First-principles data

| crystal | symmetry | method | result |
|---|---|---|---|
| Sc2TiGaC | P4/mmm | r²SCAN | quadrupole coupling size (Ti) 94.7 MHz; highest NQR line (Ti) 20.3 MHz; field gradient Vzz (Ga) -2.43 ×10²¹ V/m²; field gradient's asymmetry (Ga) 0.00; quadrupole coupling size (Ga) 10.0 MHz; highest NQR line (Ga) 5.02 MHz |
| LaPt4Ga | Cmmm | r²SCAN | quadrupole coupling size (Ga) 27.9 MHz; highest NQR line (Ga) 15.2 MHz |
| RuAsP | Pmn21 | r²SCAN | quadrupole coupling size (As) 140 MHz; highest NQR line (As) 77.6 MHz; field gradient Vzz (P) -7.86 ×10²¹ V/m²; field gradient's asymmetry (P) 0.33 |
| KSr(CO3)F (potassium strontium carbonate fluoride) | P-6m2 | r²SCAN | quadrupole coupling size (O) 6.97 MHz; highest NQR line (O) 1.85 MHz; field gradient Vzz (F) -1.09 ×10²¹ V/m²; field gradient's asymmetry (F) 0.00 |
| CuScSnS3 | Cmc21 | r²SCAN | quadrupole coupling size (Sc) 4.66 MHz; highest NQR line (Sc) 0.997 MHz; field gradient Vzz (Sn) -8.41 ×10²¹ V/m²; field gradient's asymmetry (Sn) 0.02 |
| Sr2Tc2Si2C | C2/m | r²SCAN | quadrupole coupling size (Tc) 16.2 MHz; highest NQR line (Tc) 2.50 MHz; field gradient Vzz (Si) 4.62 ×10²¹ V/m²; field gradient's asymmetry (Si) 0.59; field gradient Vzz (C) -3.38 ×10²¹ V/m²; field gradient's asymmetry (C) 0.37 |
| CaLaNi10 | Pmmm | r²SCAN | quadrupole coupling size (La) 32.2 MHz; highest NQR line (La) 6.89 MHz |
| CuSbBO5 | C2/c | r²SCAN+U | quadrupole coupling size (Sb) 107 MHz; highest NQR line (Sb) 29.4 MHz; field gradient Vzz (B) 0.59 ×10²¹ V/m²; field gradient's asymmetry (B) 0.77; quadrupole coupling size (B) 0.577 MHz; highest NQR line (B) 0.315 MHz |